First-principles data

rhombohedral LaRh2NiGa4 in R-3m, #166 / PET-OMat-S (machine-learned potential) / B0: 106 GPa
tetragonal Ba4Au2O in I4/mmm, #139 / MACE-MPA-0 (machine-learned potential) / B0: 30 GPa
orthorhombic TaNb2Mo9 in Immm, #71 / GGA-PBEsol / B0: 260 GPa
CdInGaSiAs4 in I-4 / HSE / B0: 67 GPa